| Compound | Space group | System | Method | Remark | Result |
|---|---|---|---|---|---|
| MgMo$_{3}$S$_{4}$ | P-1 | - | r2SCAN+rVV10 | - | G 45 GPa; elastic modulus 112 GPa |
| Mg4Si7O18 | Cccm | (010) surface | r²SCAN | perhaps lowered by a distortion | E$_{surf}$ 1.28 J m-2 |
| Nd$_{3}$BeAlS$_{7}$ | P6$_{3}$mc | - | r²SCAN | 4f levels left out | calculated E$_{g}$^dir 3.25 eV |
| W$_{3}$Rh$_{2}$SiC | Fd-3m | (111) surface, slab: large | r²SCAN | - | r2SCAN-calculated nitrogen adsorption energy ΔE_N -2.05 eV; r2SCAN-calculated oxygen adsorption energy ΔE_O -1.72 eV; difference in adsorption energies (N minus O) at the r²SCAN level -0.33 eV |